Simulation summary

Within r2SCAN shifted to the HSE06 gap, RbZnBe3F9 (P-6c2, #188) is found to have a threshold energy for direct absorption of 1 per micrometer of 9.75 eV, a computed absorption onset relative to the band gap of 0.94 eV, a threshold energy for direct absorption of 10 per micrometer of 10.47 eV, an α at 589 nm (direct transitions only) of 0.00 per μm and an ideal solar cell efficiency η (thickness L = 0.5 μm, direct absorption) of 0.0 %.

CoMnBr4 (C2/m, #12) was studied in r2SCAN+U+rVV10 shifted to the HSE06 gap, where its threshold energy for direct absorption of 1 per micrometer equals 3.79 eV, its computed absorption onset relative to the band gap equals 0.59 eV, its threshold energy for direct absorption of 10 per micrometer equals 4.57 eV, its α at 589 nm (direct transitions only) equals 0.00 per μm and its ideal solar cell efficiency η (thickness L = 0.5 μm, direct absorption) equals 0.5 %.

Within r2SCAN shifted to the HSE06 gap, tristrontium magnesium disilicate (C2/c, #15) is found to have a threshold energy for direct absorption of 1 per micrometer of 7.01 eV, a computed absorption onset relative to the band gap of 0.43 eV, a threshold energy for direct absorption of 10 per micrometer of 7.75 eV, an α at 589 nm (direct transitions only) of 0.00 per μm and an ideal solar cell efficiency η (thickness L = 0.5 μm, direct absorption) of 0.0 %.

Within r2SCAN+rVV10 shifted to the HSE06 gap, SrGeI4 (C2/m, #12) is found to have a threshold energy for direct absorption of 1 per micrometer of 3.25 eV, a computed absorption onset relative to the band gap of 0.29 eV, a threshold energy for direct absorption of 10 per micrometer of 3.64 eV, an α at 589 nm (direct transitions only) of 0.00 per μm and an ideal solar cell efficiency η (thickness L = 0.5 μm, direct absorption) of 2.3 %.

IrP3O9 (P-1, #2) was studied in r2SCAN shifted to the HSE06 gap, where its threshold energy for direct absorption of 1 per micrometer equals 4.35 eV, its computed absorption onset relative to the band gap equals 0.11 eV, its threshold energy for direct absorption of 10 per micrometer equals 4.90 eV, its α at 589 nm (direct transitions only) equals 0.00 per μm and its ideal solar cell efficiency η (thickness L = 0.5 μm, direct absorption) equals 0.0 %.

Ba5Sm8Mn4O21 (I4/m, #87) was studied in r2SCAN+U shifted to the HSE06 gap (remark: 4f levels left out), where its threshold energy for direct absorption of 1 per micrometer equals 3.98 eV, its computed absorption onset relative to the band gap equals 0.82 eV, its threshold energy for direct absorption of 10 per micrometer equals 5.35 eV, its α at 589 nm (direct transitions only) equals 0.00 per μm and its ideal solar cell efficiency η (thickness L = 0.5 μm, direct absorption) equals 0.6 %.

Within r2SCAN shifted to the HSE06 gap, Na6SnO5 (I4mm) is found to have a threshold energy for direct absorption of 1 per micrometer of 4.01 eV, a computed absorption onset relative to the band gap of 0.57 eV, a threshold energy for direct absorption of 10 per micrometer of 4.45 eV, an α at 589 nm (direct transitions only) of 0.00 per μm and an ideal solar cell efficiency η (thickness L = 0.5 μm, direct absorption) of 0.0 %.

Within r2SCAN+rVV10 shifted to the HSE06 gap, Rb(H2Se)(SeH) (Cmc21, #36) is found to have a threshold energy for direct absorption of 1 per micrometer of 4.20 eV, a computed absorption onset relative to the band gap of 0.16 eV, a threshold energy for direct absorption of 10 per micrometer of 4.72 eV, an α at 589 nm (direct transitions only) of 0.00 per μm and an ideal solar cell efficiency η (thickness L = 0.5 μm, direct absorption) of 0.0 %.

Within r2SCAN shifted to the HSE06 gap + SOC, Li4UO5 (I4/m) is found to have a threshold energy for direct absorption of 1 per micrometer of 3.85 eV, a computed absorption onset relative to the band gap of 0.23 eV, a threshold energy for direct absorption of 10 per micrometer of 4.89 eV, an α at 589 nm (direct transitions only) of 0.00 per μm and an ideal solar cell efficiency η (thickness L = 0.5 μm, direct absorption) of 0.2 %.

Within r2SCAN shifted to the HSE06 gap + SOC, ordered Rb0.2K0.8I (I4/mmm, #139) is found to have a threshold energy for direct absorption of 1 per micrometer of 4.70 eV, a computed absorption onset relative to the band gap of 0.02 eV, a threshold energy for direct absorption of 10 per micrometer of 5.68 eV, an α at 589 nm (direct transitions only) of 0.00 per μm and an ideal solar cell efficiency η (thickness L = 0.5 μm, direct absorption) of 0.0 %.

CdGe(PO4)2 (C2/m, #12) was studied in r2SCAN shifted to the HSE06 gap, where its threshold energy for direct absorption of 1 per micrometer equals 6.47 eV, its computed absorption onset relative to the band gap equals 1.61 eV, its threshold energy for direct absorption of 10 per micrometer equals 6.98 eV, its α at 589 nm (direct transitions only) equals 0.00 per μm and its ideal solar cell efficiency η (thickness L = 0.5 μm, direct absorption) equals 0.0 %.

Within r2SCAN shifted to the HSE06 gap + SOC, dicalcium uranate (P21/c, #14) is found to have a threshold energy for direct absorption of 1 per micrometer of 3.89 eV, a computed absorption onset relative to the band gap of 0.11 eV, a threshold energy for direct absorption of 10 per micrometer of 5.06 eV, an α at 589 nm (direct transitions only) of 0.00 per μm and an ideal solar cell efficiency η (thickness L = 0.5 μm, direct absorption) of 0.1 %.

Within r2SCAN+U+rVV10 shifted to the HSE06 gap, K2CaMnCl6 (R-3, #148) is found to have a threshold energy for direct absorption of 1 per micrometer of 5.87 eV, a computed absorption onset relative to the band gap of 0.07 eV, a threshold energy for direct absorption of 10 per micrometer of 6.79 eV, an α at 589 nm (direct transitions only) of 0.00 per μm and an ideal solar cell efficiency η (thickness L = 0.5 μm, direct absorption) of 0.0 %.

CaMg6ZnO8 (P4/mmm, #123) was studied in r2SCAN shifted to the HSE06 gap, where its threshold energy for direct absorption of 1 per micrometer equals 5.21 eV, its computed absorption onset relative to the band gap equals 0.68 eV, its threshold energy for direct absorption of 10 per micrometer equals 5.93 eV, its α at 589 nm (direct transitions only) equals 0.00 per μm and its ideal solar cell efficiency η (thickness L = 0.5 μm, direct absorption) equals 0.0 %.

Within r2SCAN+rVV10 shifted to the HSE06 gap, K2NaYCl6 (P21/c, #14) is found to have a threshold energy for direct absorption of 1 per micrometer of 6.89 eV, a computed absorption onset relative to the band gap of 0.03 eV, a threshold energy for direct absorption of 10 per micrometer of 6.97 eV, an α at 589 nm (direct transitions only) of 0.00 per μm and an ideal solar cell efficiency η (thickness L = 0.5 μm, direct absorption) of 0.0 %.

Ba7H12At2 (P-6, #174) was studied in r2SCAN shifted to the HSE06 gap, where its threshold energy for direct absorption of 1 per micrometer equals 4.14 eV, its computed absorption onset relative to the band gap equals 0.22 eV, its threshold energy for direct absorption of 10 per micrometer equals 4.41 eV, its α at 589 nm (direct transitions only) equals 0.00 per μm and its ideal solar cell efficiency η (thickness L = 0.5 μm, direct absorption) equals 0.0 %.